Computed values

| formula | system | theory | remark | stable charge q for EV ≤ EF ≤ EC of Si [e] |
|---|---|---|---|---|
| regular Si atom (as a self-trapping site) near the interface of HfO2/nitrided SiO2 on Si(001) | d = 2.9 Å into a-SiO2 from the second SiO2–HfO2 interface (#3), 4 O nearest neighbours | HISS | one site in one model; shallow levels aren't counted | 0.00 |
| C on Si's site near the interface of SiO2 on Si(001) (model 3) | within a-SiO2, 1.4 Å beyond interface 2, first shell of 4 O | TASK | one site in one model; shallow levels aren't counted | 0.00 |